First-principles data

DFT (r2SCAN) gives Fe3GaSn2 [P6/mmm] a shear modulus of 63 GPa and a Young's modulus of 157 GPa. DFT (PBEsol) gives Ba8Sr7Bi8In8IrO48 [P1] a shear modulus of 54 GPa and a Young's modulus of 140 GPa. DFT (r2SCAN) gives Mg3Pt3Zn2 [Immm] a shear modulus of 56 GPa and a Young's modulus of 147 GPa. r2SCAN+rVV10 predicts that Ga4As3Se [I-42m] has a shear modulus of 7 GPa and a Young's modulus of 21 GPa.